{"formula": "polar orthorhombic HfO2", "sg": "Pca21", "case": "substitutional C impurity at the O site (CO), on the O site with 3 Hf neighbours at a mean 2.10 Å, net spin 0 μB at charge 0 and 1 μB at charge -1, in a metastable form at charge -1", "xc": "DD-r²SCAN + one-dimensional multiphonon theory with HSE06 coupling", "remark": "a lower electronic state was found; one vibration describes it poorly; the carrier changes its orbital on the way; from an extrapolated curve; such values missed their lab check badly, and real capture can be far faster", "direct non-radiative multiphonon capture cross-section for electrons at room temperature, defect initially in charge state 0 [cm²]": 2.1e-14}
{"formula": "Si-I", "case": "Au–Mn complex (Au_Si–Mn_i), net spin 4 μB at charge 0 and 5 μB at charge -1", "xc": "HISS + one-dimensional multiphonon theory with HSE06 coupling", "remark": "other routes probably dominate; such values missed their lab check badly, and real capture can be far faster", "direct non-radiative multiphonon capture cross-section for electrons at room temperature, defect initially in charge state 0 [cm²]": 1.9e-20}
{"formula": "anatase TiO2", "sg": "I41/amd", "case": "vacancy of Ti, net spin 1 μB at charge -3 and 0 μB at charge -4", "xc": "HISS + one-dimensional multiphonon theory with HSE06 coupling", "remark": "one charge is never the lowest (negative U); the host also self-traps holes; from an extrapolated curve; near or past the s-wave limit, so it only shows fast capture; such values missed their lab check badly, and real capture can be far faster", "σp (direct multiphonon, 300 K, q = -4) [cm²]": 2.1e-13}
{"formula": "wurtzite GaN", "sg": "P63mc", "case": "Ca–vacancy complex (CaGa–VGa), net spin 2 μB at charge -2 and 1 μB at charge -3", "xc": "HISS + one-dimensional multiphonon theory with HSE06 coupling", "remark": "one charge is never the lowest (negative U); the pair isn't bound at some charges; from an extrapolated curve; depends on where the coupling is taken; such values missed their lab check badly, and real capture can be far faster", "direct non-radiative multiphonon capture cross-section for electrons at room temperature, defect initially in charge state -2 [cm²]": 3e-24}
{"formula": "4H-SiC", "case": "Al–Al complex (AlSi–AlSi), on the hexagonal site of Si and the hexagonal site of Si, net spin 1 μB at charge -1 and 0 μB at charge -2", "xc": "r²SCAN + one-dimensional multiphonon theory with HSE06 coupling", "remark": "the pair isn't bound at some charges; from an extrapolated curve; near or past the s-wave limit, so it only shows fast capture; such values missed their lab check badly, and real capture can be far faster", "σp (direct multiphonon, 300 K, q = -2) [cm²]": 3.7e-14}
{"formula": "ordered Hf0.5Zr0.5O2", "sg": "Pc", "case": "Mg–H complex (Mg_Hf–H_i), net spin 1 μB at charge -2 and 0 μB at charge -3", "xc": "HSE06 + one-dimensional multiphonon theory", "remark": "one charge is never the lowest (negative U); the pair isn't bound at some charges; one vibration describes it poorly; the host also self-traps holes; other routes probably dominate; such values missed their lab check badly, and real capture can be far faster", "σp (direct multiphonon, 300 K, q = -3) [cm²]": 9.3e-17, "σp (direct multiphonon, 150 K, q = -3) [cm²]": 7.9e-17, "σp (direct multiphonon, 450 K, q = -3) [cm²]": 1.7e-16, "hole capture coefficient Cp at room temperature by direct multiphonon capture, initial charge state -3 [cm³/s]": 6.8e-10, "Ea of the hole-capture cross-section σp(T) around 300 K (initial charge state q = -3) [eV]": 0.03}
{"formula": "bixbyite In2O3", "case": "C–H complex (C_O–H_i), net spin 1 μB at charge 0 and 0 μB at charge -1", "xc": "HSE06 + one-dimensional multiphonon theory", "remark": "one charge is never the lowest (negative U); the carrier changes its orbital on the way; the host also self-traps holes; from an extrapolated curve; other routes probably dominate; such values missed their lab check badly, and real capture can be far faster", "σp (direct multiphonon, 300 K, q = -1) [cm²]": 6.9e-19, "σp (direct multiphonon, 150 K, q = -1) [cm²]": 2.1e-19, "σp (direct multiphonon, 450 K, q = -1) [cm²]": 4e-18, "hole capture coefficient Cp at room temperature by direct multiphonon capture, initial charge state -1 [cm³/s]": 3.6e-12, "Ea of the hole-capture cross-section σp(T) around 300 K (initial charge state q = -1) [eV]": 0.09}
{"formula": "InGaZnO4", "sg": "P2/m", "case": "Li–Sn complex (LiZn–SnIn), with its cations ordered, on the In site with 6 O neighbours at a mean 2.19 Å, net spin 2 μB at charge +2 and 1 μB at charge +1", "xc": "DD-r²SCAN + one-dimensional multiphonon theory with HSE06 coupling", "remark": "the pair isn't bound at some charges; from an extrapolated curve; such values missed their lab check badly, and real capture can be far faster", "σp (direct multiphonon, 300 K, q = +1) [cm²]": 7.1e-19}
{"formula": "w-AlN", "case": "substitutional Sb impurity at the N site (SbN), net spin 2 μB at charge +2 and 1 μB at charge +1", "xc": "HISS + one-dimensional multiphonon theory with HSE06 coupling", "remark": "the spin is unsure; from an extrapolated curve; other routes probably dominate; such values missed their lab check badly, and real capture can be far faster", "σp (direct multiphonon, 300 K, q = +1) [cm²]": 5e-24}
{"formula": "A-La2O3", "case": "substitutional F impurity at the O site (FO), on the O site with 6 La neighbours at a mean 2.73 Å, net spin 1 μB at charge 0 and 0 μB at charge -1, in a metastable form at charge -1", "xc": "r²SCAN + one-dimensional multiphonon theory with HSE06 coupling", "remark": "one charge would lose its carrier to a band; such values missed their lab check badly, and real capture can be far faster", "direct non-radiative multiphonon capture cross-section for electrons at room temperature, defect initially in charge state 0 [cm²]": 1.6e-16}
{"formula": "θ-Al2O3", "sg": "C2/m", "case": "N on O's site, on the O site with 3 Al neighbours at a mean 1.79 Å, net spin 0 μB at charge +1 and 1 μB at charge 0", "xc": "HISS + one-dimensional multiphonon theory with HSE06 coupling", "remark": "a lower electronic state was found; from an extrapolated curve; such values missed their lab check badly, and real capture can be far faster", "direct non-radiative multiphonon capture cross-section for electrons at room temperature, defect initially in charge state +1 [cm²]": 1.2e-14}